According to r²SCAN, Al2MoTa2W3 (#6) has a mean bond length at the Mo site for 14-fold coordination of 2.925 angstrom and a mean bond length at the Ta site for 14-fold coordination of 2.926 angstrom.